First-principles data

LAK run on MgScPt₄Ga₂ (space group Amm2, No. 38) finished: N(E) within ~0.2 eV of E_F = 0.315 states/eV per atom
DFT-r2SCAN run on ordered HgS₀.₂₅Se₀.₇₅ (space group Amm2, No. 38) finished: E_f = -0.22 eV/atom
r2SCAN+rVV10 run on RbKSrCr₂O₈ (space group R3m, No. 160), ε_biax = +4.5% in the (0001) plane finished: m_e* = 3.05 mₑ
MACE-MPA-0 (machine-learned potential) run on CrCo5 (space group Cmmm) finished: frequency of the lowest Γ-point optical mode (negative values denote imaginary frequencies) = 150.7 cm⁻¹